Simulation summary

Compound, Space group, Case, Functional, Remark, Result
monoclinic hafnia, -, "complex formed by substitutional Mg on the Hf site and substitutional F on the O site (Mg_Hf–F_O), net charge -1, at the O lattice position having 3 Hf atoms 2.04 to 2.14 Å away", r²SCAN, such values missed their lab check, "initial-state ΔEB(O 1s), defective minus perfect crystal, for a single atom 2.2 Å from the defect centre (lower signed value of 2 site types there) -0.77 eV; initial-state O 1s core-level binding energy shift relative to the pristine crystal for an atom 2.2 Å from the defect center (higher value of 2 inequivalent site types at that distance) -0.69 eV; initial-state chemical shift of the oxygen 1s binding energy for one atom 2.3 Å from the centre of the defect, referenced to the perfect lattice -0.56 eV; initial-state chemical shift of the oxygen 1s binding energy for one atom 2.6 Å from the centre of the defect, referenced to the perfect lattice -0.73 eV; initial-state chemical shift of the oxygen 1s binding energy for one atom 2.7 Å from the centre of the defect, referenced to the perfect lattice -0.66 eV; initial-state ΔEB(O 1s), defective minus perfect crystal, for a single atom 3.2 Å from the defect centre (lower signed value of 2 site types there) -0.51 eV"
m-zirconium dioxide, -, "complex formed by the H interstitial and substitutional N on the O site (H_i–N_O), net charge +2, at the O lattice position having 3 Zr atoms 2.05 to 2.16 Å away", r²SCAN, such values missed their lab check, "initial-state O 1s core-level binding energy shift relative to the pristine crystal for an atom 3.0 Å from the defect center (higher value of 2 inequivalent site types at that distance) 0.47 eV; initial-state chemical shift of the oxygen 1s binding energy for one atom 3.1 Å from the centre of the defect, referenced to the perfect lattice 0.37 eV; initial-state chemical shift of the oxygen 1s binding energy for one atom 3.2 Å from the centre of the defect, referenced to the perfect lattice 0.43 eV; initial-state chemical shift of the oxygen 1s binding energy for one atom 4.2 Å from the centre of the defect, referenced to the perfect lattice 0.54 eV; initial-state chemical shift of the oxygen 1s binding energy for one atom 4.8 Å from the centre of the defect, referenced to the perfect lattice 0.52 eV; initial-state chemical shift of the oxygen 1s binding energy for one atom 4.9 Å from the centre of the defect, referenced to the perfect lattice 0.47 eV"
quartz (silicon dioxide), P3221, "complex formed by substitutional Ga on the Si site and substitutional C on the Si site (Ga_Si–C_Si), in the q = -1 charge state", r²SCAN, such values missed their lab check, "initial-state chemical shift of the oxygen 1s binding energy for one atom 0.7 Å from the centre of the defect, referenced to the perfect lattice -1.19 eV; initial-state chemical shift of the oxygen 1s binding energy for one atom 2.0 Å from the centre of the defect, referenced to the perfect lattice -0.52 eV; initial-state ΔEB(O 1s), defective minus perfect crystal, for a single atom 2.4 Å from the defect centre (lower signed value of 2 site types there) -1.81 eV; initial-state O 1s core-level binding energy shift relative to the pristine crystal for an atom 2.4 Å from the defect center (higher value of 2 inequivalent site types at that distance) -0.52 eV; initial-state chemical shift of the oxygen 1s binding energy for one atom 2.6 Å from the centre of the defect, referenced to the perfect lattice -0.47 eV; initial-state chemical shift of the oxygen 1s binding energy for one atom 2.8 Å from the centre of the defect, referenced to the perfect lattice -1.88 eV"
IGZO, P2/m, "complex formed by a vacant O site and substitutional Li on the Zn site (Va_O–Li_Zn), row-ordered Ga/Zn, charge state +1, at the O site coordinated by 1 Zn (1.98 Å) and 3 In (2.15–2.17 Å)", r²SCAN, such values missed their lab check, "initial-state chemical shift of the oxygen 1s binding energy for one atom 1.9 Å from the centre of the defect, referenced to the perfect lattice -0.06 eV; initial-state chemical shift of the oxygen 1s binding energy for one atom 2.2 Å from the centre of the defect, referenced to the perfect lattice -0.25 eV; initial-state chemical shift of the oxygen 1s binding energy for one atom 2.3 Å from the centre of the defect, referenced to the perfect lattice -0.25 eV; initial-state chemical shift of the oxygen 1s binding energy for one atom 3.1 Å from the centre of the defect, referenced to the perfect lattice 0.29 eV; initial-state chemical shift of the oxygen 1s binding energy for one atom 3.4 Å from the centre of the defect, referenced to the perfect lattice 0.76 eV; initial-state chemical shift of the oxygen 1s binding energy for one atom 3.6 Å from the centre of the defect, referenced to the perfect lattice 0.62 eV"
HfZrO4, Pc, "vacancy of Hf, polar orthorhombic phase, Hf and Zr in alternate (001) planes, charge -4", r²SCAN, such values missed their lab check, "initial-state chemical shift of the oxygen 1s binding energy for one atom 3.3 Å from the centre of the defect, referenced to the perfect lattice -0.53 eV; initial-state chemical shift of the oxygen 1s binding energy for one atom 3.6 Å from the centre of the defect, referenced to the perfect lattice -0.60 eV"